Relaxed structures from a DFT study of the aqueous cleavage of the Si-O bond of Si(OSiH3)F2-OSiH3 (a cluster model of SiO2) by HF2⁻; 1 further explicit water

They can include metastable forms and fragments. Learned potentials proposed many of the starting structures.

The reactants' complex (4 F, 9 H, 3 O and 3 Si atoms, charge -1, singlet), relaxed in B3LYP-D4 in a continuum of water:
19
pbc="F F F"
F 3.121 -1 1.62
Si 1.852 -0.305 0.917
F 2.295 1.231 0.891
O 1.793 -0.953 -0.544
Si 0.951 -1.023 -1.975
O 0.633 -0.575 1.916
Si -1.001 -0.402 2.159
F -0.227 0.902 -0.252
F 0.139 3.181 -0.598
O -2.657 0.673 -1.301
H 0.992 0.27 -2.686
H 1.671 -2.036 -2.785
H -0.432 -1.489 -1.752
H -1.269 -1.102 3.439
H -1.768 -1.063 1.085
H -1.372 1.02 2.308
H -0.005 2.177 -0.437
H -2.964 -0.224 -1.103
H -1.754 0.717 -0.901

The products' complex (4 F, 9 H, 3 O and 3 Si atoms, charge -1, singlet), relaxed in B3LYP-D4 in a continuum of water:
19
pbc="F F F"
F -1.381 -1.031 -3.174
Si -0.247 -0.678 -2.049
F -0.737 0.933 -2.074
O -0.608 -0.788 -0.428
Si -0.482 -2.037 0.662
O 0.512 2.134 1.846
Si 1.859 1.436 1.199
F 0.26 -2.301 -2.088
F 1.242 -0.225 -2.552
O -1.846 1.393 0.772
H -1.405 -3.138 0.299
H 0.904 -2.547 0.747
H -0.881 -1.472 1.971
H 3.019 2.056 1.882
H 1.956 1.68 -0.263
H 1.887 -0.031 1.431
H -2.176 2.056 0.146
H -1.501 0.662 0.211
H -0.376 1.898 1.463

An intermediate (4 F, 9 H, 3 O and 3 Si atoms, charge -1, singlet), relaxed in B3LYP-D4 in a continuum of water:
19
pbc="F F F"
F 2.733 -0.617 -0.905
Si 1.335 -0.019 -0.289
F 1.045 0.764 -1.76
O 1.353 1.426 0.521
Si 1.53 1.861 2.101
O -0.083 -0.892 -0.473
Si -0.772 -2.08 0.464
F 1.674 -0.883 1.169
F -3.699 0.909 -1.477
O -1.694 -0.052 -2.509
H 2.869 1.489 2.62
H 0.483 1.246 2.952
H 1.389 3.336 2.156
H -1.085 -1.583 1.823
H 0.099 -3.274 0.544
H -2.034 -2.443 -0.224
H -1.21 0.618 -3.018
H -1.06 -0.338 -1.803
H -2.874 0.532 -1.893

An intermediate (4 F, 9 H, 3 O and 3 Si atoms, charge -1, singlet), relaxed in B3LYP-D4 in a continuum of water:
19
pbc="F F F"
F 0.742 1.83 -1.467
Si 0.023 0.35 -1.057
F -1.43 0.676 -1.813
O -0.439 0.957 0.477
Si -0.248 2.355 1.289
O -0.389 -1.262 -0.498
Si -0.992 -1.607 1.01
F 0.692 -0.334 -2.445
F -0.224 -3.202 -1.99
O 1.891 -0.043 -0.213
H -0.912 3.497 0.605
H 1.185 2.703 1.483
H -0.872 2.191 2.627
H -2.308 -0.979 1.272
H -0.043 -1.296 2.103
H -1.194 -3.081 0.998
H 2.574 0.567 -0.541
H 2.216 -0.935 -0.424
H -0.272 -2.387 -1.415

An intermediate (4 F, 9 H, 3 O and 3 Si atoms, charge -1, singlet), relaxed in B3LYP-D4 in a continuum of water:
19
pbc="F F F"
F 0.15 2.574 1.046
Si 0.116 1.184 0.094
F 1.81 1.138 -0.011
O 0.134 0.063 1.406
Si -0.345 0.055 2.959
O 0.069 -0.403 -0.982
Si -0.023 -1.96 -0.333
F 0.1 2.06 -1.374
F -1.584 1.191 0.056
O 0.074 0.266 -3.479
H -1.715 0.606 3.139
H -0.342 -1.351 3.439
H 0.577 0.84 3.825
H 1.19 -2.306 0.431
H -1.257 -2.15 0.452
H -0.087 -2.819 -1.542
H 0.086 -0.267 -1.987
H 0.905 0.082 -3.947
H 0.144 1.196 -3.193

An intermediate (4 F, 9 H, 3 O and 3 Si atoms, charge -1, singlet), relaxed in B3LYP-D4 in a continuum of water:
19
pbc="F F F"
F -2.39 0.799 0.479
Si -0.894 0.175 0.923
F -1.115 0.424 2.584
O -0.318 -0.172 -0.653
Si -0.972 -0.492 -2.109
O 0.852 -0.632 1.445
Si 1.93 -1.309 0.32
F -1.537 -1.384 1.102
F 0.288 3.082 -1.107
O -0.079 1.74 0.846
H -2.006 -1.559 -2.038
H -1.6 0.715 -2.708
H 0.116 -0.951 -3.01
H 1.301 -2.428 -0.404
H 3.025 -1.83 1.173
H 2.459 -0.271 -0.582
H 0.118 2.491 -0.283
H -0.222 2.293 1.627
H 1.043 -0.693 2.396
